r²SCAN predicts that BaCu<sub>5</sub>P<sub>2</sub>Zn [P4/mmm, No. 123] has a mean Bader basin volume V<sub>Bader</sub> of Ba of 25.7 Å3, a mean Bader basin volume V<sub>Bader</sub> of Cu of 12.6 Å3, a mean Bader basin volume V<sub>Bader</sub> of Zn of 12.9 Å3 and a mean Bader basin volume V<sub>Bader</sub> of P of 22.0 Å3.